Calculated properties

Calculations on the reaction W(CO)6(g) + chd(g) → W(s) + C6H6(g) + 1/2 CHCCHCHCCH(g) + 3 CO2(g) (chd: 1,3-cyclohexadiene) with CCSD(T) with measured sublimation enthalpies yield a change in enthalpy on reaction, ΔH, at 298 K of 0.12 eV.